DFT results

crystal  symmetry  system  functional  remark  result
CaNi₃Al₂  P4/nmm  -  DFT (r2SCAN)  -  volume 16.9 Å³/atom
Ni(NO₃)₂ (nickel dinitrate)  P-1  -  r2SCAN+U+rVV10  the magnetic order is undecided  largest atomic moment 1.72 μB; magnetisation 0.12 T; lead of parallel spins over the best other order -3 meV per magnetic atom
In₄Si₃P₃N₁₃  P-43n  -  DFT (r2SCAN)  -  volume 12.7 Å³/atom
SrCu₇O₁₂  Im-3  -  DFT (r2SCAN)  -  magnetic moment 0.00 μB/atom
RuTeS  P2₁/c  -  r2SCAN+rVV10  -  shear modulus 90 GPa; Young's modulus 222 GPa
AuIn₁₁Si₁₂Se₃₆  C2  -  r2SCAN+rVV10  -  shear modulus 18 GPa; Young's modulus 45 GPa
ZnMoO₄ (zinc molybdenum oxide)  I-4  -  DFT (r2SCAN)  -  electronic permittivity by r2SCAN 2.39
PtZn₃  Pm-3n  -  DFT (r2SCAN)  -  bulk modulus 144 GPa
LiThSnP₃  P-3m1  -  an optimally tuned hybrid with spin-orbit coupling  -  calculated band gap 0.79 eV
Y8HfN8F2  R-3m  -  r2SCAN+rVV10  -  volume 14.0 Å³/atom
Zn3Re4Si5O6N10  Pm  -  DFT (PBEsol)  -  volume 9.7 Å³/atom
Cs2NaYBr6  I4/m  -  a calculation of Ce³⁺'s light (r2SCAN+U ΔSCF and a learned potential's force constants)  -  width of each of Ce³⁺'s two emission bands at 300 K 124 meV
Be₆BCl₃F₁₂  R-3m  (21-31) face  DFT (r2SCAN)  -  surface energy 0.31 J/m2
Zr17N18  R-3m  (0001) surface  DFT (r2SCAN)  -  adsorption energy of whole H2O in r2SCAN -0.37 eV
Sr2Bi2O7  Imma  -  hybrid DFT (HSE06)  -  volume 15.0 Å³/atom
YRh2  P63/mmc  (10-10) surface  RPBE  -  adsorption energy of whole N2 in RPBE -0.91 eV